SevenNet-0 (machine-learned potential) gives ScBi2AlO6 in R3 a volume per atom of 12.7 Å³ per atom.